Q: What does r²SCAN+rVV10 give for a surface Ta atom (bonded to 5 N, and to C of the adsorbate; 0.3 Å below the adsorbate-free surface's top heavy atom; one of 2 alike) beside intact adsorbed Mo(CO)6 on bare cubic TaN(100), distorted (coverage 0.65 per nm²) (remark: the thin slab distorts; the surface is metastable, as it has a lower form)?
A: The shortest Ta–N bond length is 2.21 Å, the largest bond length d(Ta–N) is 2.48 Å and the bond length between surface Ta and adsorbate C is 2.03 Å.